Simulation summary

individual Ni adatom at the Rh(111) B-step with triangular microfacets by DFT (PBEsol) => distance to the nearest Rh atom (at the step's foot) 2.38 Å, Bader charge (at the step's foot) 0.15 e, magnitude of its Hirshfeld spin moment (at the step's foot) 0.00 μB